1. Sr5Sn2, slab model of the (001) surface, about 8 Å thick, with Pb for the outermost Sn: HSEsol CBM depth below vacuum 2.9 eV